Computed values

Q: What does DFT-HSE06 give for I1 O6 Sr1 Tm1 [P-31c] (remark: 4f levels left out)?
A: The calculated bandgap energy is 4.5 eV.

Q: What does DFT-HSE06 give for C14H9Cl3N2OS [P-1]?
A: The calculated smallest direct band-gap energy E_g,dir is 4.07 eV and the bandgap calculated with spin–orbit coupling (SOC) is 4.06 eV.

Q: What does DFT-HSE06 give for K2 Pr1 S4 Sm1 [P2/m] (remark: 4f levels left out)?
A: The calculated smallest direct band-gap energy E_g,dir is 3.12 eV.

Task: estimate the DFT-r2SCAN result for Au2 K1 O4 [I41/a].
Answer: calculated bandgap energy 0.0 eV

Q: What does DFT-r2SCAN give for Ca2PdAuAl4 [Amm2]?
A: The λ at the reflectance dip is 530 nm and the reflectivity at the bottom of the spectral dip is 48 %.

Task: estimate the DFT-r2SCAN result for Rb2MgZnF6 [P4/mmm].
Answer: electron density-of-states effective mass 0.53 m_0, conduction band effective density of states N_c at 300 K 9.8e+18 cm^-3, energy difference between the first and second conduction bands 3.60 eV, hole eff. mass 2.2 m_0, m_h* (DOS) 3.6 m_0 and effective valence band density of states (300 K) 1.7e+20 cm^-3

Q: What does r2SCAN+rVV10 give for Fe1 K4 P2 S8 [P-1]?
A: The hull distance is 39 meV/atom, the cohesive energy per atom is 3.66 eV atom⁻¹ and the density is 2.32 g cm⁻³.

Task: estimate the DFT-r2SCAN result for Al1 Zn2 Zr2 [Cmmm] (remark: metallic, and in good metals electrons carry most of the heat).
Answer: Pugh's ratio B/G 1.62, longitudinal elastic wave velocity (v_l) 5.71 km/s, transverse speed of sound 3.32 km/s, mean sound velocity v_m 3.68 km/s, Debye temperature 420 K and minimal lattice thermal conductivity (k_min) 1.0 W/m·K

Task: estimate the DFT-r2SCAN result for Ag2 Al1 La3 [P-3m1].
Answer: atomic volume 28 Å³ per atom

Task: estimate the DFT-r2SCAN result for Eu3VO6 [Cmc21].
Answer: density of states at the Fermi level 0.96 per eV per atom

Q: What does r2SCAN+rVV10 give for S8 Ta1 Ti3 [R-3m]?
A: The bulk modulus is 43 GPa.

Q: What does DFT-r2SCAN give for Ir3 La2 Mn1 Si4 [P-4m2]?
A: The bandgap calculated with spin–orbit coupling (SOC) is 0.00 eV.

Q: What does r2SCAN+rVV10 give for C12H16N2O4S [C2]?
A: The per-atom electron population of the occupied N(2p) states is 4.0, the occupied N 2p band center relative to the valence band maximum is -6.93 eV, the per-atom electron population of the occupied S(3p) states is 1.2 and the occupied S 3p band center relative to the valence band maximum is -5.57 eV.

Q: What does DFT-r2SCAN give for YSc2Al6 [P6/mmm]?
A: The atomic volume is 19 Å³ per atom.

Task: estimate the DFT-r2SCAN result for Dy2Rh3Si5 [Ibam].
Answer: real part of the dielectric function at 633 nm 1.8 and imaginary permittivity ε″ at 633 nm 13

Task: estimate the DFT-HSE06 result for Al2 Cr1 O5 [Cmcm].
Answer: calculated smallest direct band-gap energy E_g,dir 2.66 eV